First-principles data

silicon pyrophosphate (SiP2O7) (P63/m, #176) / r2SCAN / formation enthalpy -2.50 eV/atom
zirconyl oxalate (ZrO(C2O4)) (R-3m, #166) / r2SCAN+rVV10 / ρ 2.47 g/cm^3 / formation energy with respect to competing phases 161 meV atom⁻¹ / atomisation energy per atom 6.50 eV/atom